Computed values

Within r²SCAN, Ba6MgHf(BO3)6 (space group R-3, no. 148) is found to have a mean atomic volume of 13.7 Å3/atom.
Ni12Pt3Al (space group P4/mmm) was studied in r²SCAN, where its magnetization M equals 0.57 μB/atom.